r²SCAN+rVV10 gives an antifluorite Rh₂P (111)/MAX-phase Ti₂GaN (0001) stack a work of separation of 4.34 J/m², a shortest distance across of 2.23 Å and a contact potential of -0.133 eV. r²SCAN+rVV10 gives a body-centered tetragonal In (101)/Td-TaIrTe₄ (001) stack a work of separation of 0.469 J/m², a shortest distance across of 3.13 Å and a contact potential of -0.579 eV. r²SCAN+rVV10 gives a monoclinic HfS₃ (001)/cuprite Cu₂O (110) stack, coincidence cell 2 a work of separation of 0.730 J/m², a shortest distance across of 2.12 Å and an interface dipole of 0.144 eV. r²SCAN+rVV10 gives Fm-3m Pt(111) on Pnma CaH2(100) (remark: this method failed a lab check: work of separation) a work of separation of 2.54 J/m².